First-principles data

Within r2SCAN, Sb5Te4 in P-3m1 is found to have an E_f of -0.03 eV per atom.
lutetium bismuthide in P-6m2 was studied in Boltzmann transport with scattering in proportion to the density of states (r2SCAN's bands fitted to HSE06's, with spin-orbit coupling), where its Seebeck coefficient S at 600 K and zero doping for a scattering rate proportional to the density of states equals 74 uV/K, its thermopower at 600 K for electron doping of 10²⁰ cm⁻³ in the DOS scattering model equals 78 uV/K and its Seebeck coefficient α at 600 K for 10²⁰ cm⁻³ hole doping with relaxation time τ ∝ 1/DOS equals 68 uV/K.
Co7NiSi16 in Fm-3m was studied in linear response in r2SCAN, where its electron-phonon coupling constant equals 0.33.
Within G₀W₀@PBEsol, CoFe2Ni in Fm-3m is found to have an excited-electron lifetime at 2 eV from one-shot GW on top of PBEsol of 2.0 fs, an electron inelastic mean free path at 2 eV (G0W0 on top of PBEsol) of 1.5 nm, an electron inelastic mean free path at 5 eV (G0W0 on top of PBEsol) of 1.1 nm, an inelastic lifetime τ of 2 eV holes from PBEsol-based G0W0 of 3.1 fs, a hole inelastic mean free path at 2 eV (G0W0 on top of PBEsol) of 0.5 nm and an IMFP of majority-spin electrons relative to minority-spin electrons at 2 eV (single-shot GW, PBEsol orbitals) of 21.2.